{"formula": "MoPt3", "sg": "I4/mmm, #139", "xc": "r2SCAN", "interband part of Im ε(ω) at a photon energy of 3 eV": 32, "interband part of Im ε(ω) at a photon energy of 5 eV": 6.6}
{"formula": "LuAgSe2", "sg": "P212121, #19", "experimental value": "density = 7.64 g/cm³ (orthorhombic, AgErSe2 type, X-ray density)", "xc": "r2SCAN", "energy above the convex hull [meV per atom]": 6, "cohesive energy (E_coh) [eV atom⁻¹]": 4.42, "ρ_calc [g cm⁻³]": 7.65}